Computed values

With transition-state theory on rev-vdW-DF2//r²SCAN+rVV10, we obtain for Mo(CO)6 adsorbed on amorphous SiO2 with a methylated surface, used as a model of SiOCH, having 2.8 Si-CH3 and 1.4 OH per square nanometer (surface cell area 1.45 nm²) (remark: not checked against measurements; one patch of a glass that a learned potential made; the slab may have a lower form) a log10[k_des,mol (s⁻¹)] at 150 °C of 12.3.

Calculations on Mo(CO)6 adsorbed on β-Si3N4(0001) surface terminated with 6.0 Si-H and 6.0 NH groups per nm² (surface cell area 1.50 nm²) with transition-state theory on ωB97M-V//r²SCAN+rVV10 (remark: not checked against measurements) yield a log10[k_des,mol (s⁻¹)] at 150 °C of 11.5 and a log10[k_des,mol (s⁻¹)] at 250 °C of 12.5.